Crystal	System	Functional	Remark	0/-1 transition energy with respect to the valence-band top of monoclinic HfO2 [eV]
O interstitial near the m-HfO2(001)/a-SiO2 interface	located 5.2 Å inside the amorphous SiO2 layer from interface 2, coordinated by 1 O + 2 Si at charge +1 and by 2 Si at charge -2	HISS	one site in one model; a metastable level in HSE06; the same calculation in HSE06 missed its lab check	3.61